DFT results

We ran DFT-LDA on the (110) surface plane of niobium(II) oxide (No. 221) (d_slab = 6.9 Å) and found that its average DOS within approximately ±0.2 eV of the Fermi level is 0.749 states/eV per atom. We ran DFT (PBE) on a (101)-oriented slab of CuAl2 (ca. 8 Å thick, outermost copper exchanged for rhodium) and found that its average DOS within approximately ±0.2 eV of the Fermi level is 0.444 states/eV per atom. We ran DFT (r2SCAN) on a neutral Ge vacancy in rutile GeO2 (P42/mnm) (24-atom cell, Ge-rich) and found that its formation energy E_f is 12.30 eV. When a Cu dopant on a Pd site in ZnPdP4 (No. 7) (site fraction 1/4) is calculated with DFT-LDA (remark: doubtful: it includes the strain energy of another functional's geometry), the substitutional energy is 1.42 eV. When Co3Ti3SiGe2 (No. 174) is calculated with PET-OMat-S (machine-learned potential), the elastic-constant Debye temperature TD is 481.1 K. When ordered Ba0.25Sr0.75 (No. 225) is calculated with DFT (PBEsol), the calculated E_gap is 0.00 eV. We ran WC on the (010) surface plane of NbHfC2 (No. 59) (d_slab = 9.1 Å) (remark: doubtful: it includes the strain energy of another functional's geometry) and found that its surface energy is 1.83 J/m². We ran DFT (PBE) on the (11-20) surface of NaScSTe (R3m) (6.0 Å film) and found that its ionization energy is 4.65 eV. We ran WC on the (0001) surface of In3Sr (P63/mmc) (10.0 Å film) and found that its calculated E_gap is 0.00 eV. We ran rev-vdW-DF2 on Ge2BiSb3Te8 (No. 8) and found that its atomic volume is 31.5 Å3/atom. When a neutral O interstitial in W4SeTe7 (Cm) (24-atom cell, from the pure elements) is calculated with DFT (PBE) (remark: doubtful: it includes the strain energy of another functional's geometry), the formation energy E_f is -0.96 eV. We ran DFT (r2SCAN) on a neutral P vacancy defect in NaCl-type zirconium monophosphide (32-site supercell) and found that its mean outward relaxation of the nearest neighbours around the defect is 0.133 Å and its largest displacement of a host atom is 0.133 Å. We ran DFT-LDA on AlFeBi2O6 (No. 146) and found that its calculated widest band gap in the vicinity of the Fermi level is 0.668 eV and its calculated E_LUMO − E_HOMO is 0.668 eV. When a neutral O vacancy in cubic SrTiO3 (Pm-3m) (40-atom cell, from the pure elements) is calculated with MACE-MPA-0 (machine-learned potential), the formation energy E_f is 4.84 eV. We ran hybrid DFT (HSE06) on a free-standing 2D crystal of ordered Mg0.5Cd0.5Cl2 (No. 12) (thickness of 3 layers) and found that its calculated E_gap is 5.46 eV. We ran PW91 on the (001) surface plane of brezinaite (Cr3S4) (No. 12) (d_slab = 5.4 Å) (remark: doubtful) and found that its surface energy is 1.24 J/m². We ran DFT-LDA on a P dopant on a S site (next to 1 Cd and 3 Hg) in ordered Cd0.5Hg0.5S (No. 156) (site fraction 1/18) (remark: doubtful: it includes the strain energy of another functional's geometry) and found that its substitutional energy is 1.74 eV. We ran DFT (r2SCAN) on the (010) surface plane of Al3NPSb (No. 8) (d_slab = 5.4 Å) and found that its surface energy is 0.75 J/m². We ran r²SCAN+rVV10 on Al3Ga4N4P3 (No. 8) and found that its calculated widest band gap in the vicinity of the Fermi level is 0.644 eV and its calculated E_LUMO − E_HOMO is 0.644 eV. We ran DFT (PBE) on the (110) surface of PtCu2 (Immm) (10.9 Å film) and found that its average DOS within approximately ±0.2 eV of the Fermi level is 0.417 states/eV per atom. When the (010) surface plane of ordered Zr0.5Ti0.5O2 (No. 11) (d_slab = 7.2 Å) is calculated with DFT-LDA (remark: doubtful: it includes the strain energy of another functional's geometry), the surface energy is 0.94 J/m². When SiCO4 (No. 20) is calculated with RPBE, the hole effective mass mh* harmonically averaged over directions is 1.952 m_e. We ran PBE+D3(BJ) on hexagonal GaTe (P63/mmc) (remark: doubtful) and found that its average DOS within approximately ±0.2 eV of the Fermi level is 0.015 states/eV per atom. We ran DFT (PBEsol) on a C dopant on a B site in Pd3B (No. 62) (C doping level: 25%) and found that its average DOS within approximately ±0.4 eV of the Fermi level is 0.417 states/eV per atom.